DFT results

crystal, symmetry, case, functional, remark, result
α-cristobalite SiO2(101) with 2.4 OSiMe3 and 2.4 OH per nm², -, "N atom (in N2O; bonded to N and O) of reacted N2O (turned into CH3N2O (with CH3 from the slab, on Si)), coverage 0.61 per nm²", PBEsol ΔSCF on r2SCAN+rVV10 geometries, not checked against measurements; one of several forms of this termination; other products may be lower, core-level N 1s binding-energy shift (relative to N bonded to N and O in gaseous N2O) -5.64 eV
a-Al2O3 (7.2 OH/nm²), -, "N atom (in C12H33HfN4; bonded to H, 2 C and Hf; donating an H bond to O) of reacted Hf(NEtMe)4 (turned into C12H33HfN4 (with H from the slab, on O)), θ = 0.45 nm⁻²", HSE06 ΔSCF on r2SCAN+rVV10 geometries, "not checked against measurements; one small patch, and a learned potential made the glass; the surface is metastable, as it has a lower form; other products may be lower", core-level N 1s binding-energy shift (relative to N bonded to 2 C and Hf in gaseous Hf(NEtMe)4) 1.99 eV
HZO (HfZrO4), Pc, "N_O-W_Hf pair, polar orthorhombic phase, Hf and Zr in alternate (001) planes, charge +1, on the O site with 2 Hf at 2.04 to 2.13 Å and 1 Zr at 2.17 Å, atom: N with 1 W at 1.76 Å, 1 Hf at 2.30 Å and 1 Zr at 2.34 Å, part of the defect", r2SCAN ΔSCF, such values missed their lab check, core-level N 1s binding-energy shift (relative to N on O's site at charge -1) 1.68 eV; initial-state part of the N 1s shift (relative to N on O's site at charge -1) 1.80 eV; final-state (screening) part of the N 1s shift (relative to N on O's site at charge -1) -0.12 eV
beta-Si3N4, P63/m, "Zr on Si's site, charge 0, atom: N with 3 Si at 1.76 to 1.77 Å and 1 Zr at 2.83 Å, 2.8 Å from the defect", r2SCAN ΔSCF, such values missed their lab check, core-level N 1s binding-energy shift (relative to the same site in the perfect crystal) 0.41 eV; core-level N 1s binding-energy shift (relative to the mean over N's sites in the perfect crystal) 0.51 eV; initial-state part of the N 1s shift (relative to the same site in the perfect crystal) 0.55 eV; final-state (screening) part of the N 1s shift (relative to the same site in the perfect crystal) -0.14 eV
bare RuAl(110), -, "N atom (in C6H18N3Sn; bonded to 2 C and Sn; one of 2 alike) of reacted Sn(NMe2)4 (split into C6H18N3Sn (on Al and Ru) and C2H6N (on Al and Ru)), coverage 1.00 per nm²", r2SCAN ΔSCF on r2SCAN+rVV10 geometries, not checked against measurements; other products may be lower, "core-level N 1s binding-energy shift (relative to N bonded to 2 C and Sn in gaseous Sn(NMe2)4, after adding the adsorbate-free surface's work function) -1.01 eV; initial-state part of the N 1s shift (relative to N bonded to 2 C and Sn in gaseous Sn(NMe2)4, after adding the adsorbate-free surface's work function) 0.76 eV; final-state (screening) part of the N 1s shift (relative to N bonded to 2 C and Sn in gaseous Sn(NMe2)4, after adding the adsorbate-free surface's work function) -1.77 eV"
"Ir(111), with a quarter layer of O in fcc hollows (2×2)", -, "N atom (bonded to 2 H and N; donating an H bond to O) of intact adsorbed N2H4, coverage 0.98 per nm²", RPBE ΔSCF on r2SCAN+rVV10 geometries, not checked against measurements, "core-level N 1s binding-energy shift (relative to N bonded to 2 H and N in gaseous N2H4, after adding the adsorbate-free surface's work function) -1.07 eV"
clean monoclinic HfO2(-111) surface, -, "N atom (in C2H6N; bonded to 2 C, and to Hf of the surface) of the adsorbed product of the step HfCp(NMe2)3 → Hf(C5H5)(NMe2)2* + NMe2*, θ = 0.76 nm⁻²", r2SCAN ΔSCF on r2SCAN+rVV10 geometries, not checked against measurements; the product may have lower forms, core-level N 1s binding-energy shift (relative to N bonded to 2 C and Hf in gaseous HfCp(NMe2)3) -0.85 eV; initial-state part of the N 1s shift (relative to N bonded to 2 C and Hf in gaseous HfCp(NMe2)3) 0.17 eV; final-state (screening) part of the N 1s shift (relative to N bonded to 2 C and Hf in gaseous HfCp(NMe2)3) -1.02 eV
w-aluminum nitride, -, "N_i-N_i pair, charge 0, atom: N with 4 Al at 1.79 to 1.97 Å, 2.4 Å from the defect", r2SCAN ΔSCF, such values missed their lab check, core-level N 1s binding-energy shift (relative to the perfect crystal) -0.56 eV; initial-state part of the N 1s shift (relative to the perfect crystal) -0.57 eV; final-state (screening) part of the N 1s shift (relative to the perfect crystal) 0.01 eV
adsorbate-free Al (111) facet, -, "N atom (in C6H18HfN3; bonded to 2 C and Hf; one of 2 alike) of the adsorbed product of the step Hf(NMe2)4 → Hf(NMe2)3* + NMe2*, θ = 0.91 nm⁻²", r2SCAN ΔSCF on r2SCAN+rVV10 geometries, not checked against measurements; the product may have lower forms; the hole is probably overscreened in this small cell, "core-level N 1s binding-energy shift (relative to N bonded to 2 C and Hf in gaseous Hf(NMe2)4, after adding the adsorbate-free surface's work function) -0.65 eV; final-state (screening) part of the N 1s shift (relative to N bonded to 2 C and Hf in gaseous Hf(NMe2)4, after adding the adsorbate-free surface's work function) -1.87 eV"
wurtzite GaN, P63mc, "Ge on Ga's site next to interstitial H, charge 0, atom: N with 4 Ga at 1.93 to 1.96 Å, 2.4 Å from the defect", PBEsol ΔSCF on r2SCAN geometries, such values missed their lab check, core-level N 1s binding-energy shift (relative to the perfect crystal) -0.21 eV
bare (100)-oriented silicon surface with asymmetric dimers in a primitive (2×2) pattern, -, "N atom (bonded to H and 2 Si, and to Si of the surface) of intact adsorbed SiMe3(NHSiMe3), θ = 0.85 nm⁻²", r2SCAN ΔSCF on r2SCAN+rVV10 geometries, "not checked against measurements; at best metastable, as a reacted form is lower", core-level N 1s binding-energy shift (relative to N bonded to H and 2 Si in gaseous SiMe3(NHSiMe3)) 1.44 eV; initial-state part of the N 1s shift (relative to N bonded to H and 2 Si in gaseous SiMe3(NHSiMe3)) 3.62 eV; final-state (screening) part of the N 1s shift (relative to N bonded to H and 2 Si in gaseous SiMe3(NHSiMe3)) -2.18 eV
(0001) face of ruthenium with 25% of its hcp hollows filled by oxygen in a 2×2 superstructure, -, "N atom (bonded to 3 C) of intact adsorbed NEt3, θ = 0.99 nm⁻²", PBEsol ΔSCF on r2SCAN+rVV10 geometries, not checked against measurements, "core-level N 1s binding-energy shift (relative to N bonded to 3 C in gaseous NEt3, after adding the adsorbate-free surface's work function) -0.25 eV"
SiO2/Si3N4 stack (structure 2), -, N atom (bonded to 3 Si at 1.75 to 1.79 Å; 1.8 Å from the defect's centre; 1.3 Å into the amorphous Si3N4 from the interface) at a Si dangling bond (backed by three N) (charge 0; spin moment 1 μB; 2.4 Å into the amorphous Si3N4 from the interface) in a stack, PBEsol ΔSCF on HSE06 geometries, atoms' shifts narrowly missed their lab check; one small model of the interface; the mean of any spin-split line, core-level N 1s binding-energy shift (relative to the mean line inside the amorphous Si3N4 without the defect) 0.30 eV
amorphous HfO2 sandwiched between TiN(001) electrodes, -, N atom (bonded to 5 Ti at 2.12 to 2.23 Å and 1 Hf at 2.16 Å; 2.9 Å from the defect's centre; in the electrode's outer plane) at an N vacancy (in the electrode's outer plane) in a stack, r2SCAN ΔSCF, "atoms' shifts narrowly missed their lab check; one small model of the interface; the stack has a lower, rebuilt form", core-level N 1s binding-energy shift (relative to the same atom without the defect) 0.21 eV
"Mo(110), with half a layer of O in threefold hollows (2×1)", -, "N atom (in C9H17HfN2; bonded to 2 C and Hf, and to Mo of the surface) of reacted HfCp(NMe2)3 (split into C9H17HfN2 (on Mo and O) and C2H6N (on Mo)), coverage 0.89 per nm²", PBEsol ΔSCF on r2SCAN+rVV10 geometries, not checked against measurements; other products may be lower, "core-level N 1s binding-energy shift (relative to N bonded to 2 C and Hf in gaseous HfCp(NMe2)3, after adding the adsorbate-free surface's work function) 0.38 eV"
TaN(001)/a-Al2O3/TaN(001) stack with 4.8 extra O atoms per nm², -, N atom (bonded to 5 Ta at 2.07 to 2.34 Å; 2.3 Å from the defect's centre; 4.0 Å into the electrode from the electrode's outer plane) at interstitial O (3.3 Å into the electrode from the electrode's outer plane) in a stack, PBEsol ΔSCF on r2SCAN geometries, "atoms' shifts narrowly missed their lab check; one small model of the interface; the stack has a lower, rebuilt form; includes a wider rearrangement of the stack", core-level N 1s binding-energy shift (relative to the same atom without the defect) -1.02 eV; initial-state part of the N 1s shift (relative to the same atom without the defect) -1.03 eV; final-state (screening) part of the N 1s shift (relative to the same atom without the defect) 0.01 eV
bare hexagonal La2O3(0001), -, "N atom (in C6H18HfN3; bonded to 2 C and Hf; one of 2 alike) of the adsorbed product of the step Hf(NMe2)4 → Hf(NMe2)3* + NMe2*, coverage 0.83 per nm²", HSE06 ΔSCF on r2SCAN+rVV10 geometries, "not checked against measurements; the product may have lower forms; a little less sure, as it converged slowly", core-level N 1s binding-energy shift (relative to N bonded to 2 C and Hf in gaseous Hf(NMe2)4) -1.49 eV
Si3N4 on polar Al0.25Ga0.75N surfaces, -, N atom (bonded to 3 Si at 1.68 to 1.82 Å; 2.8 Å from the defect's centre; 5.1 Å into the amorphous Si3N4 from the interface at the metal face (0001) of Al0.25Ga0.75N) at an N dangling bond (backed by two Si) (charge -1; 3.2 Å into the amorphous Si3N4 from the interface at the metal face (0001) of Al0.25Ga0.75N) in a stack, r2SCAN ΔSCF on HSE06 geometries, atoms' shifts narrowly missed their lab check; one small model of the interface; the defect has rebonded away from its first site; includes this model's interface dipole, core-level N 1s binding-energy shift (relative to the mean line inside the Al0.25Ga0.75N without the defect) -0.12 eV
rock-salt magnesia, -, "N_O-V_O pair, charge -1, atom: N with 6 Mg at 2.05 to 2.06 Å, part of the defect", HSE06 ΔSCF on r2SCAN geometries, such values missed their lab check, core-level N 1s binding-energy shift (relative to N on O's site at charge -1) 0.00 eV
bixbyite indium(III) oxide, -, "N_O-V_O pair, charge +1, atom: N with 4 In at 2.10 to 2.23 Å, part of the defect", HSE06 ΔSCF on r2SCAN geometries, such values missed their lab check, core-level N 1s binding-energy shift (relative to N on O's site at charge -1) 1.38 eV
"TiN(111) covered by 2/3 ML O + 1/3 ML OH, both on the N sites that continue the bulk lattice", -, "N atom (in C6H20N3Sn, which has no bond to the surface; bonded to H, 2 C and Sn; donating an H bond to O; one of 2 alike) of reacted Sn(NMe2)4 (split into C6H20N3Sn (with H2 from the slab, with no bond to the surface) and C2H7N (with H from the slab, with no bond to the surface)), θ = 1.08 nm⁻²", RPBE ΔSCF on r2SCAN+rVV10 geometries, not checked against measurements; an idealized termination; other products may be lower; the hole is probably overscreened in this small cell, "core-level N 1s binding-energy shift (relative to N bonded to 2 C and Sn in gaseous Sn(NMe2)4, after adding the adsorbate-free surface's work function) 0.47 eV"
clean NiAl(110), -, "N atom (bonded to 3 C, and to Al of the surface) of intact adsorbed NMe3, θ = 1.08 nm⁻²", PBEsol ΔSCF on r2SCAN+rVV10 geometries, not checked against measurements; the hole is probably overscreened in this small cell, "core-level N 1s binding-energy shift (relative to N bonded to 3 C in gaseous NMe3, after adding the adsorbate-free surface's work function) 0.46 eV"
adsorbate-free CoSi2(111) cut to expose an intact Si-Co-Si sandwich layer, -, "N atom (in C8H21N2Si; bonded to 2 C and Si, and to Si of the surface; one of 2 alike) of reacted SiH2(NEt2)2 (split into C8H21N2Si (on Co and Si) and H (on Co)), θ = 0.91 nm⁻²", RPBE ΔSCF on r2SCAN+rVV10 geometries, not checked against measurements; other products may be lower, "core-level N 1s binding-energy shift (relative to N bonded to 2 C and Si in gaseous SiH2(NEt2)2, after adding the adsorbate-free surface's work function) 0.93 eV"
wurtzite ZnO, P63mc, "Al on Zn's site next to N on O's site, charge 0, atom: N with 1 Al at 1.81 Å and 3 Zn at 1.94 to 1.95 Å, part of the defect", HSE06 ΔSCF on r2SCAN geometries, such values missed their lab check, core-level N 1s binding-energy shift (relative to N on O's site at charge -1) 0.79 eV
Si3N4 on polar GaN surfaces, -, N atom (bonded to 3 Si at 1.72 to 1.80 Å; 3.0 Å from the defect's centre; 4.2 Å into the amorphous Si3N4 from the interface at the Ga face (0001) of GaN) at an N vacancy (charge -1; 5.1 Å into the amorphous Si3N4 from the interface at the Ga face (0001) of GaN) in a stack, HSE06 ΔSCF, atoms' shifts narrowly missed their lab check; one small model of the interface; includes a wider rearrangement of the stack; includes this model's interface dipole, core-level N 1s binding-energy shift (relative to the mean line inside the GaN without the defect) -0.93 eV
h-BN on monolayer MoS2, -, N atom (bonded to 3 B at 1.44 Å; 5.1 Å into the h-BN from the interface) in a stack, r2SCAN ΔSCF on HSE06+D3(BJ) geometries, atoms' shifts narrowly missed their lab check; one small model of the interface, core-level N 1s binding-energy shift (relative to the mean line inside the h-BN) 0.00 eV
adsorbate-free W (110) facet, -, "N atom (in C6H17N3Si; bonded to 2 C and Si) of reacted SiH(NMe2)3 (split into C6H18N3Si (on W) and H (on W)), θ = 0.88 nm⁻²", RPBE ΔSCF on r2SCAN+rVV10 geometries, not checked against measurements; other products may be lower; the hole is probably overscreened in this small cell, "core-level N 1s binding-energy shift (relative to N bonded to 2 C and Si in gaseous SiH(NMe2)3, after adding the adsorbate-free surface's work function) -0.45 eV"